DFT (PBE) run on Bi₂Te₂S, freestanding sheet, isotropic in-plane strain of +2% finished: electron affinity = 4.8 eV